First-principles data

free-standing (110) slab of tetragonal (P42/nmc) Hf0.5Zr0.5O2 with 6 cation layers, top and bottom each with 1 replacement(s) of one O by 2 F per 26 Å² cell, alternating atomic layers of Hf and Zr, (hkl) in the 3.6 × 3.6 × 5.2 Å setting | one-shot HSE06 on r²SCAN+rVV10 orbitals and geometries (remark: not checked against measurements; it may have no barrier to the lower form; only metastable) | γ_surf (mean of both faces, relative to the crystal and free HF and H2O at 0 K) 0.26 J m⁻² | energy above the monoclinic bulk (space group P21/c), with HF and H2O referenced to the free molecules at 0 K 197.6 meV per cation | reaction energy ΔEr of the pristine film with HF, releasing H2O, per O replaced by 2 F (negative if favourable) -2.537 eV | IP − IP_bare (each from the bulk valence band edge and averaged over both faces) 0.42 eV
free-standing (101) slab of tetragonal (P42/nmc) HfO2 with 2 cation layers, indices defined for lattice constants 3.6, 3.6, 5.2 Å, nothing adsorbed | r²SCAN+rVV10 (remark: not checked against measurements) | γ_surf (mean of both faces) 1.48 J m⁻² | E_rel (reference: bulk monoclinic P21/c) 1158.7 meV per cation | energy of the parent bulk crystal relative to the bulk monoclinic (P21/c) phase 127.8 meV per cation | absolute vacuum-level difference between the two surfaces 0.00 eV
slab model of the monoclinic ZrO2 (-111) surface (P21/c, free-standing, 8 cation layers), H2O adsorbed on both faces, 4 per 44 Å² on each | one-shot HSE06 on r²SCAN+rVV10 orbitals and geometries (remark: the same calculation in r2SCAN+rVV10 missed its lab check) | γ_surf (mean of both faces, relative to the crystal and free H2O at 0 K) -0.30 J m⁻² | binding energy per adsorbed H2O relative to the pristine film (negative for favorable binding) -0.929 eV